[r2SCAN+rVV10] stannite Cu₂CdGeTe₄: κph,a (300 K, r2SCAN BTE) = 5.54 W m⁻¹ K⁻¹, lattice contribution to the thermal conductivity along b at room temperature (Boltzmann transport, r2SCAN meta-GGA) = 5.54 W m⁻¹ K⁻¹, c-axis lattice thermal conductivity at room temperature from the Boltzmann transport equation with r2SCAN = 4.33 W m⁻¹ K⁻¹, cutoff MFP giving half of the total lattice thermal conductivity at room temperature by the BTE with the r2SCAN meta-GGA = 100.5 nm, mean κ_lat at room temperature with no phonon–isotope scattering (r2SCAN phonon BTE) = 5.21 W m⁻¹ K⁻¹, four-phonon contribution to the total scattering rate of heat-carrying phonons at room temperature (dispersion-corrected r2SCAN) = 18 %
[r2SCAN+U] trigonal Mn3 Nb6 O11 (P-3m1): mass density = 6.08 g/cm³, energy relative to competing phases = -39 meV per atom